Computed values

Crystal  System  Theory  Remark  d_min(C–H) [angstrom]  Largest bond length d(C–H) [angstrom]  Bond distance R(C–N) [angstrom]
bare monoclinic HfO2(-111)  C atom (in C9H17N2Zr; bonded to 3 H and N; 1.7 Å above the adsorbate-free surface's top heavy atom; one of 3 alike) of the adsorbed product of the step ZrCp(NMe2)3 → Zr(C5H5)(NMe2)2* + NMe2*, coverage 0.76 per nm²  r2SCAN+rVV10  the product may have lower forms  1.09  1.10  1.47